[HSE06 hybrid DFT] NbMo3Cu2Al6 in P3m1 (remark: doubtful: it includes the strain energy of another functional's geometry): energy relative to the composition-weighted average of Nb2CuAl3 and Mo2CuAl3 in their P63/mmc forms = -11.93 meV/atom
[HSE06 hybrid DFT] Al3CuMoNb in No. 186 (remark: doubtful: it includes the strain energy of another functional's geometry): energy relative to the composition-weighted average of Nb2CuAl3 and Mo2CuAl3 in their P63/mmc forms = -19.76 meV/atom